We ran transition-state theory on optB88-vdW//r²SCAN+rVV10 (no better than guessing on published processes) on the initial uptake of HfCl4 after the inhibitor HCOOH (100 Pa; a layer with a one-molecule gap in each cell wherever it stays) on bare W(110) versus amorphous SiO2 with 4.1 OH per nm² (precursor at 10 Pa) (remark: r2SCAN+rVV10 missed its lab check on sticking probabilities; first steps on ideal surfaces, not a film's selectivity; one patch of a glass that a learned potential made; the slab has a lower form; this approach missed its lab check on selectivity; uptake on SiO2 may be too low; uptake on W(110) is rough) and found that its log10[uptake rate on W(110) / uptake rate on SiO2] at 150 °C is 0.0.